DFT results

crystal	system	functional	remark	infrared intensity gained (per cell, as that of one line of the same height) [km/mol]
H-terminated Si(111) (one H per surface Si atom)	gain peak (mostly the Si-H stretch of SiH bonded to three Si; the lower in wavenumber of 2 such) in the infrared difference spectrum (after less before, reacting groups only, field normal to the surface, 20 cm-1 line width) of the step Si-H* + Hf(NEtMe)4 → Si-Hf(NEtMe)3* + HNEtMe, cell area 1.2 nm²	r2SCAN+rVV10	not checked against measurements; this method's intensities are noisy on Si and Ge, and weak ones by twofold or more; the product may have lower forms	22
amorphous SiO2 with 4.1 OH per nm²	gain peak (mostly the antisymmetric Si-O stretch of O bonded to two Si) in the infrared difference spectrum (after less before, reacting groups only, field normal to the surface, 20 cm-1 line width) of the step O-H* + O-SiMe2(NMe2)* → (O)2SiMe2* + HNMe2 (earlier: SiMe2(NMe2)2 binds at O-H and loses NMe2 as HNMe2), 1.5 nm² cell	r2SCAN+rVV10	not checked against measurements; one small patch, and a learned potential made the glass; the product may have lower forms	330